Simulation summary

1. H-passivated Ge(001)-(2×1), reaction SnCl4(g) + H* → SnCl3* + HCl(g) (exchange with a surface group; the two bonds swap partners) at a surface Sn atom next to Ge, 2.56 nm² cell: r2SCAN+rVV10 (remark: not checked against measurements) activation barrier relative to the adsorbed state 1.14 eV, saddle-point energy relative to the separated reactants 0.70 eV, backward barrier from the adsorbed products 1.56 eV, Ea,overall incl. desorption (largest energy increase from any state to a later one) 1.14 eV
2. W(110) (clean surface), ordered monolayer of the carboxylic acid C13H10O2 (R-COOH → RCOO* + ½ H2, R = biphenyl-4-yl): rev-vdW-DF2 (remark: not checked against measurements; a small difference, which magnifies errors; at one density or more, a carboxylate has bent over, and binds through its carbon too) energy change per molecule added on taking the packing density from 3.54 to 4.04 per nm² (negative if energy is released) -2.6 eV
3. oxygen vacancy with added hydrogen near the interface between HfO2 and (001) germanium, 0.4 Å into the amorphous HfO2 from interface 1, the upper (001) face of Ge against HfO2: TASK (remark: one site in one model; one charge is only metastable; the passivant doesn't stay bonded at the defect; includes a wider rearrangement of the stack; the same calculation in HSE06 missed its lab check) Fermi energy relative to the Ge VBM at which charge states +1 and 0 are equally stable 1.09 eV
4. water-induced Si-O bond cleavage of the Si(C6H5)(OH)2-OSiH3 cluster (low-k film or silane monolayer model) in aqueous solution, 3 further explicit waters, in pure water, associative path: LC-ωPBE-D3(BJ)/SMD//B3LYP-D4 (remark: this method missed its lab check; the change with temperature is unreliable) log10 of the per-bond transition state theory rate in s⁻¹ at 80 °C in pure H2O -1.0, log10 of the per-bond transition state theory rate in s⁻¹ at 160 °C in pure H2O -0.2